DFT results

near-interfacial Si-site C in the SiO2/4H-SiC(1-100) system, 0.3 Å into the 4H-SiC from interface 2, at a site bonded to 3 C + 1 O | DFT (r2SCAN) (remark: one site in one model; one charge is only metastable; the same calculation in HSE06 missed its lab check) | ε(+1/0) − E_VBM, 4H-SiC -0.07 eV | ε(0/-1) − E_VBM, 4H-SiC 2.96 eV | ε(0/-2) − E_VBM, 4H-SiC 3.05 eV | ε(-1/-2) − E_VBM, 4H-SiC 3.13 eV